First-principles data

According to r2SCAN, La10Ga3Bi3 (space group No. 189) has a unscreened plasma energy of free electrons of 1.60 eV, a least unscreened plasma energy over polarisations of 1.19 eV, a lowest plasmon of 12.03 eV, a sunlight absorbed by an opaque piece of 49 %, a daylight through a 10 nm film of 31 % and a width of hyperbolic range of 0.00 eV.

At the r2SCAN+U level, Cs3UF8 (space group No. 186) shows a sizes of spin moments (with spin-orbit coupling, U) of 0.78 μB and a net spin moment (with spin-orbit coupling) of 0.91 μB per formula unit.

According to r2SCAN, TaMoRh6 (space group No. 123) has a permittivity at 633 nm (ε1) of 4.4 and a permittivity at 633 nm (ε2) of 49.

According to r2SCAN+rVV10, PbOsCl6 (space group No. 15) has a hole mass (at 6° from c) of 4.2 m_e, a hole mass (along b) of 8.5 m_e and a hole mass (at 6° from the normal to the bc plane) of 21 m_e.